First-principles data

r2SCAN+U gives SrVO(PO4) (space group C2/c, No. 15) a volume per atom of 12.2 Å³ per atom.
r2SCAN gives Na2Hg2IrO6 (space group C2/m, No. 12) a volume per atom of 15.3 Å³ per atom.
r2SCAN+rVV10 gives SrPb2(BO3)2 (space group P-3, No. 147) a volume per atom of 16.9 Å³ per atom.
r2SCAN gives BaV2SiO8 (space group C2/m, No. 12) a volume per atom of 14.1 Å³ per atom.
r2SCAN gives Hf2Rh3Sn (space group P-3m1, No. 164) a volume per atom of 17.1 Å³ per atom.
r2SCAN gives Y4Sc3Pd2 (space group C2/m) a volume per atom of 26.4 Å³ per atom.
r2SCAN+U gives CuCd2NpO6 (space group C2/m, No. 12) a volume per atom of 13.1 Å³ per atom.
r2SCAN predicts that YScIr (space group P-62m, No. 189) has a volume per atom of 21.8 Å³ per atom.
r2SCAN+U predicts that KNpF5 (space group C2/c, No. 15) has a volume per atom of 22.4 Å³ per atom.
r2SCAN predicts that Fr2NaAlH6 (space group Fm-3m, No. 225) has a volume per atom of 16.8 Å³ per atom.
r2SCAN predicts that Ta3Mo2Pt (space group P4/mmm, No. 123) has a volume per atom of 16.7 Å³ per atom.
r2SCAN+U predicts that Ce6PuO12 (space group R-3, No. 148) has a volume per atom of 15.6 Å³ per atom.